Crystal & System & Method & Result \\
\hline
clean (111) surface of copper & reaction C2H5O* → C2H5* + O* at a full inhibitor layer of ethanol (bound by EtOH → C2H5O* + ½ H2; 4.7 per nm²), 1.48 nm² supercell & r2SCAN+rVV10 & O–C separation at the saddle point for the bond that breaks 2.08 angstrom; lower limit of the transition-state imaginary frequency 468 1/cm \\
bare Ru(0001) & reaction OMe* → O* + CH3* (ligand's decomposition on a metal; following MeOH → OMe* + H), 1.01 nm² cell & r2SCAN+rVV10 & transition-state interatomic distance of the O–C bond broken in the reaction 1.87 angstrom; lower limit of the transition-state imaginary frequency 695 1/cm \\